Simulation summary

With PBE+U, we obtain for Rb2Ni2Si2O7 in P-31m, no. 162 a volume per atom of 12.1 Å³ per atom.

With DFT-LDA, we obtain for CoTe in P63/mmc (at 2 GPa) a volume per atom of 16.5 Å³ per atom.

Calculations on the Mn-Co-Pt compound MnCoPt6 in P4mm, no. 99 (under uniaxial strain of +0.5% in the [100] direction) with PET-OMat-S (machine-learned potential) yield a volume per atom of 14.9 Å³ per atom.

With rigid-ion Morse (force field), we obtain for GeSn3O8 in P-4m2 a volume per atom of 12.5 Å³ per atom.